We ran HSE06 on Ba₂Si₃O₈ (space group #4) (ε_biax = +1.5% in the (001) plane) (remark: doubtful) and found that its directionally averaged hole effective mass (harmonic mean) is 5.063 m_0. When ScBiO₄ (space group #65) (external pressure of 6 GPa) is calculated with r2SCAN, the directionally averaged hole effective mass (harmonic mean) is 1.592 m_0.